r²SCAN+rVV10 run on La₆PdTe₂ (P6̄2m) finished: first-neighbor distance r(La–Pd) = 2.99 Å, first-neighbor distance r(La–Te) = 3.36 Å
r²SCAN+rVV10 run on K₂NdPmTe₄ (P2/m) finished: first-neighbor distance r(Pm–Te) = 3.17 Å, first-neighbor distance r(Nd–Te) = 3.18 Å, first-neighbor distance r(K–Te) = 3.49 Å
r²SCAN run on nickel thiogallate (C2) finished: first-neighbor distance r(Ni–S) = 2.27 Å, first-neighbor distance r(Ga–S) = 2.28 Å
r²SCAN+rVV10 run on BPSe4 (P222) finished: first-neighbor distance r(B–Se) = 2.07 Å, first-neighbor distance r(P–Se) = 2.22 Å
r²SCAN+U run on U2CmO6 (Cc) finished: first-neighbor distance r(U–O) = 2.09 Å, shortest Cm–O bond length = 2.40 Å
r²SCAN run on MgZn₄Ga (F4̄3m) finished: distance between nearest zinc atoms = 2.57 Å, first-neighbor distance r(Mg–Zn) = 3.02 Å, first-neighbor distance r(Zn–Ga) = 3.02 Å
r²SCAN run on BaPtAuSn₂ (P4/nmm) finished: first-neighbor distance r(Pt–Sn) = 2.69 Å, first-neighbor distance r(Au–Sn) = 2.82 Å, first-neighbor distance r(Ba–Au) = 3.60 Å
r²SCAN+rVV10 run on La₂Se₂S (Ibam) finished: first-neighbor distance r(La–S) = 2.82 Å, first-neighbor distance r(La–Se) = 2.98 Å
r²SCAN run on Th₂S₅ (Pbcn) finished: distance between nearest sulfur atoms = 2.14 Å, first-neighbor distance r(Th–S) = 2.88 Å
r²SCAN run on LaCe₂Ge (P2₁/m) finished: distance between nearest cerium atoms = 2.79 Å, first-neighbor distance r(Ce–Ge) = 3.09 Å, first-neighbor distance r(La–Ge) = 3.19 Å
r²SCAN run on ScZrNi (Cm) finished: first-neighbor distance r(Zr–Ni) = 2.57 Å, first-neighbor distance r(Sc–Ni) = 2.60 Å
r²SCAN run on Sc8CS4 (R-3m) finished: first-neighbor distance r(Sc–C) = 2.30 Å, first-neighbor distance r(Sc–S) = 2.51 Å